DFT results

| Crystal | Case | Functional | Remark | Result |
|---|---|---|---|---|
| amorphous HfO2 with 6.7 OH per nm² | tetraisopropoxohafnium adsorbed on a full inhibitor layer of aniline (bound by aniline + OH* → C6H6N* + H2O; 4.2 per nm²), less one molecule per cell,, 1.19 nm² cell | transition-state theory on ωB97M-V//r²SCAN+rVV10 | not checked against measurements; crowded by its periodic images; one patch of a glass that a learned potential made; with estimated vibrations | Arrhenius activation energy of molecular desorption at 250 °C 1.16 eV; log10(k_des/s⁻¹) for molecular desorption at 150 °C 6.1; log10(k_des/s⁻¹) for molecular desorption at 250 °C 8.7; log10(k_des/s⁻¹) for molecular desorption at 350 °C 10.5 |
| methylated amorphous SiO2 with 2.8 Si-CH3/nm² and 1.4 OH/nm² (model of SiOCH) | reaction O-H* + Si(NCO)4 → O-Si(NCO)3* + HNCO at a full inhibitor layer of (dimethylamino)trimethylsilane (bound by SiMe3(NMe2) + H* → SiC3H9* + C2H7N; 0.7 per nm²), surface cell area 1.45 nm², p = 10 Pa | transition-state theory on optB88-vdW//r²SCAN+rVV10 | not checked against measurements; one patch of a glass that a learned potential made; the slab may have a lower form; with estimated vibrations | log₁₀ of the net reaction rate per surface site (s⁻¹) at 150 °C, side reactions ignored -12.9; log₁₀ of the net reaction rate per surface site (s⁻¹) at 250 °C, side reactions ignored -11.0; log₁₀ of the net reaction rate per surface site (s⁻¹) at 350 °C, side reactions ignored -9.6 |
| bare (0001) face of ruthenium | reaction Ru(EtCp)2 → C14H17Ru* + H* (by C-H scission; Ru(EtCp)2 = bis(ethylcyclopentadienyl)ruthenium) at a full inhibitor layer of (tert-butyl)(dimethylamino)dimethylsilane (bound by SiMe2(tBu)(NMe2) → SiC8H20N* + ½ H2; 1.9 per nm²), slab cell with a surface area of 1.57 nm² | r²SCAN+rVV10 | not checked against measurements; the inhibitors move aside, over an unknown barrier | energy of the adsorbed products relative to the separated reactants 0.35 eV |
| bare TiN(100) | reaction C4H7O2* → C3H7* + CO2 at a full inhibitor layer of butanoic acid (bound by nPrCOOH → C4H7O2* + ½ H2; 5.6 per nm²), 1.78 nm² cell | rev-vdW-DF2//r²SCAN+rVV10 | r2SCAN+rVV10 missed its lab check on layers' densities and losses | ΔE_rxn to the adsorbed products 2.47 eV; energy change of reaction, with the gaseous product released from the surface 2.70 eV; energy of desorption of the volatile product 0.23 eV |
| bare (110) face of tungsten | tris(tert-butoxy)(hydroxy)silane adsorbed on a full inhibitor layer of butanethiol (bound by BuSH → C4H9S* + ½ H2; 6.1 per nm²), slab cell with a surface area of 1.48 nm² | optB88-vdW//r²SCAN+rVV10 | not checked against measurements | non-dissociative adsorption energy (negative if bound) -0.88 eV |
| bare (100) face of copper | reaction Ru(EtCp)2 → C14H17Ru* + H* (by C-H scission; Ru(EtCp)2 = bis(ethylcyclopentadienyl)ruthenium) at a full inhibitor layer of (dimethylamino)trimethylsilane (bound by SiMe3(NMe2) → SiC5H14N* + ½ H2; 2.0 per nm²), less one molecule per cell,, surface cell area 1.01 nm², p = 10 Pa | transition-state theory on rev-vdW-DF2//r²SCAN+rVV10 | not checked against measurements; with estimated vibrations | log10 k_r (reverse reaction, k_r in s⁻¹) at 250 °C 6.7; log10 of the reactive uptake coefficient at 250 °C -7.2 |